Compound  Case  Theory  Remark  Centroid of the Bi p resonance in the conduction band relative to E_VBM [eV]  Bottom of the Bi p level in the conduction band (above the valence band edge) [eV]  top of the bismuth p level in the conduction band, referenced to the valence band top [eV]  Filling fraction of the Bi p level lying in the CB [%]  Share on Bi of the Bi p level in the conduction band [%]
β-Ga2O3 (C2/m) with 8.33% Bi occupancy of the Ga sublattice (N_Bi = 3.2×10²¹ cm⁻³)  neutral impurity under periodic boundary conditions, site surrounded by 6 O, cell held at the undoped r2SCAN lattice, without spin-orbit coupling  LAK on r2SCAN geometries  not checked against measurements  6.79  6.06  7.71  0.0  30